We ran DFT-PBEsol on BiGaPSb in Pmm2 (on the lattice of InGaPSb) and found that its average nearest-neighbor distance ⟨d_NN⟩ is 2.460 Å and its ⟨d⟩ from the Bi site to its 4 NNs is 2.783 Å.

We ran DFT-PBE on MgSc₂Se₄ in Fd-3m, No. 227 (in the unit cell of MgY₂Se₄) and found that its average nearest-neighbor distance ⟨d_NN⟩ is 2.750 Å and its ⟨d⟩ from the Sc site to its 6 NNs is 2.807 Å.

We ran DFT-PBE on ordered Sn₀.₅Ge₀.₅ in Cm, No. 8 ((001) in-plane biaxial strain of +1%, no out-of-plane cell relaxation) and found that its average nearest-neighbor distance ⟨d_NN⟩ is 2.783 Å, its smallest first-neighbour distance of germanium is 2.693 Å and its maximum first-shell bond length around germanium is 3.341 Å.

When TiGeO₄ in P-42₁m, No. 113 (in the unit cell of HfGeO₄) is calculated with DFT-PBEsol, the average nearest-neighbor distance ⟨d_NN⟩ is 1.959 Å and the ⟨d⟩ from the Ti site to its 6 NNs is 2.011 Å.

We ran DFT-PBE on B2 CoGa in Pm-3m (-3.6% uniaxial strain along [110], other dimensions held) and found that its average nearest-neighbor distance ⟨d_NN⟩ is 2.436 Å, its smallest first-neighbour distance of gallium is 2.436 Å and its maximum first-shell bond length around gallium is 2.495 Å.

We ran DFT-PBE on Fe₂Ni in P-3m1, No. 164 ((0001) in-plane biaxial strain of +2%, no out-of-plane cell relaxation) and found that its average nearest-neighbor distance ⟨d_NN⟩ is 2.537 Å, its smallest first-neighbour distance of nickel is 2.537 Å and its maximum first-shell bond length around nickel is 2.572 Å.

When PtAu4 in Im-3m (on the lattice of PtHg4) is calculated with DFT-PBEsol, the average nearest-neighbor distance ⟨d_NN⟩ is 2.704 Å and the ⟨d⟩ from the Au site to its 2 NNs is 2.704 Å.

When CoGe in P213 (on the lattice of CoSi) is calculated with DFT (r2SCAN), the average nearest-neighbor distance ⟨d_NN⟩ is 2.296 Å and the ⟨d⟩ from the Ge site to its 13 NNs is 2.518 Å.

When a sheet of GaSe (-1% biaxial strain in its plane) is calculated with DFT-PBEsol, the average nearest-neighbor distance ⟨d_NN⟩ is 2.439 Å, the thickness excluding van der Waals radii is 4.819 Å, the smallest first-neighbour distance of gallium is 2.430 Å and the maximum first-shell bond length around gallium is 2.448 Å.

When CoGa3 in P42/mnm (-1.5% uniaxial strain along [001], other dimensions held) is calculated with DFT-PBEsol, the average nearest-neighbor distance ⟨d_NN⟩ is 2.333 Å, the smallest first-neighbour distance of gallium is 2.331 Å and the maximum first-shell bond length around gallium is 2.831 Å.

We ran DFT-PBEsol on InGa₃Al₂N₆ in Cm, No. 8 (uniaxial strain ∥ [010]: +2%, transverse dimensions constant) and found that its average nearest-neighbor distance ⟨d_NN⟩ is 1.942 Å, its smallest first-neighbour distance of aluminum is 1.906 Å and its maximum first-shell bond length around aluminum is 1.962 Å.

When In₆PAs₃Sb₂ in P3m1, No. 156 ((0001) in-plane biaxial strain of +2.4%, no out-of-plane cell relaxation) is calculated with DFT-PBE, the average nearest-neighbor distance ⟨d_NN⟩ is 2.904 Å.